Within DFT-r2SCAN, Co9AgCu2 (#2) is found to have a net spin moment of 1.4 Bohr magnetons per atom.

Within r2SCAN+rVV10, MoCr2AlC2 (#194) is found to have a net spin moment of 0.6 Bohr magnetons per atom.

Within r2SCAN+rVV10, Mn3Ga (#194) is found to have a net spin moment of 2.6 Bohr magnetons per atom. When Mn3Ga (tetragonal D0_22, I4/mmm) is measured, the saturation moment per atom is 0.25 μB (approximate value).

Within DFT-r2SCAN, Ti2NbCu6Al3 (#123) (-1.5% biaxial strain in the (001) plane, other dimensions held) is found to have a net spin moment of 0.2 Bohr magnetons per atom.

Within HSE12s, tetragonal SrRuO3 (#140) is found to have a net spin moment of 0.4 Bohr magnetons per atom. In experiments on SrRuO3 (perovskite), the saturation moment per atom is 0.32 μB (approximate, ground state).

TaVPt2Se8 (#2) was studied in DFT-r2SCAN, where its net spin moment equals 0.2 Bohr magnetons per atom.

Within DFT-r2SCAN, Mg4MnCd3S4Te4 (#8) (+4.5% uniaxial strain along [010]) is found to have a net spin moment of 0.3 Bohr magnetons per atom.

CoAg (R-3m) (+1.6% biaxial strain in the (0001) plane) was studied in optB86b-vdW+SOC, where its net spin moment equals 0.8 Bohr magnetons per atom.

Within DFT-PBEsol, K3NiO2 (#136) (-3% biaxial strain in the (110) plane, other dimensions held) is found to have a net spin moment of 0.2 Bohr magnetons per atom.

BaFeSeO6 (#5) (spins up-up-down-down) was studied in DFT-HSE06, where its net spin moment equals 0.0 Bohr magnetons per atom.

KRbNaHoF6 (#131) was studied in DFT-PBEsol, where its net spin moment equals 0.4 Bohr magnetons per atom.

BaMnNiAs2 (#119) (spins parallel) was studied in BEEF-vdW, where its net spin moment equals 0.6 Bohr magnetons per atom.

CrPtAl (#194) was studied in DFT (LDA) (remark: not the ground state), where its net spin moment equals 1.0 Bohr magnetons per atom.

Within DFT (LDA), TiFe2Cd (#123) (remark: doubtful) is found to have a net spin moment of 0.7 Bohr magnetons per atom.

Within DFT-PBEsol, Co2Pt2NiAl5 (#38) is found to have a net spin moment of 0.1 Bohr magnetons per atom.

Within DFT-PBEsol, beta-Co is found to have a net spin moment of 1.6 Bohr magnetons per atom. Measurements on it find a saturation moment per atom of 1.7 μB (close-packed cubic).